{"formula": "AlGa7As8", "sg": "F-43m", "case": "substitutional Na impurity at the Al site (Na_{Al}), chemically ordered alloy", "xc": "r²SCAN", "QTAIM charge of the Na atom with the defect in the 0 charge state [e]": 0.79, "QTAIM charge of the Na atom with the defect in the -1 charge state [e]": 0.79, "QTAIM charge of the Na atom with the defect in the -2 charge state [e]": 0.78}
{"formula": "galena (PbS)", "case": "Na interstitial (Na_{i})", "xc": "r2SCAN+rVV10", "QTAIM charge of the Na atom with the defect in the +1 charge state [e]": 0.81}